| crystal | space group | case | method | remark | surface energy [J m⁻²] | experimental value |
|---|---|---|---|---|---|---|
| InAlPAs | R3m | (11-20) surface, 12.4 Å film | PBE+D3(BJ) | doubtful: it includes the strain energy of another functional's geometry | 0.73 | - |
| Si2CGe | R3m | (11-20) surface, 3.5 Å film | PET-MAD-S 1.6 (machine-learned potential) | - | 0.89 | - |
| ZrTi5N6 | C2/m | (100) surface, 6.4 Å film | PET-MAD-S 1.6 (machine-learned potential) | - | 1.62 | - |
| hexagonal close-packed elemental sodium | - | (0001) surface plane, film 6.2 angstroms in thickness | RPBE | doubtful: it includes the strain energy of another functional's geometry | 0.18 | Na (bcc, Im-3m): mean surface energy = 0.273 J/m² (polycrystal, ultrasonic measurement) |
| CeO2 | I41/amd | (100) surface, 4.2 Å film | DFT-LDA | - | 0.81 | CeO2 (Fm-3m): mean surface energy = 0.86 J/m² (surface enthalpy, hydrated surface, averaged over facets, calorimetry on nanoparticles) |
| CaZrS3 | Pnma | (010) surface, 5.5 Å film | DFT-LDA | doubtful: it includes the strain energy of another functional's geometry | 1.14 | - |
| hexagonal AlSrGe | P-6m2 | (11-20) surface plane, film 10.7 angstroms in thickness | DFT (PBEsol) | - | 0.91 | - |
| monoclinic BaSeS | Cc | (010) surface plane, film 4.9 angstroms in thickness | DFT (PBE) | - | 0.36 | - |
| rhombohedral Zn2CdMgS4 | R3m | (11-20) surface plane, film 7.8 angstroms in thickness | PET-OMAD-S (machine-learned potential) | - | 0.43 | - |
| tetragonal PdPt | I4_1/amd | (110) surface plane, film 7.0 angstroms in thickness | DFT (PBE) | - | 1.75 | - |
| chalcopyrite CuInS2 | I-42d | (110) surface, 7.9 Å film | CHGNet 0.3.0 (machine-learned potential) | - | 0.21 | - |
| face-centered cubic palladium | - | (110) surface plane, film 11.0 angstroms in thickness | DFT (PBEsol) | - | 2.06 | Pd (fcc, Fm-3m): mean surface energy = 2.1 J/m² |